Simulation summary

Calculations on a sodium-for-tantalum substitution in B-tantala with HSE06 (remark: this charge state isn't settled) yield a r_min(Na–O), charge state q = +4 of 2.16 Å, an off-center distance of the Na dopant, charge state +4 of 0.85 Å, a r_min(Na–O), charge state q = +2 of 2.03 Å, an off-center distance of the Na dopant, charge state +2 of 0.40 Å, a r_min(Na–O), charge state q = 0 of 2.15 Å and an off-center distance of the Na dopant, charge state 0 of 0.16 Å.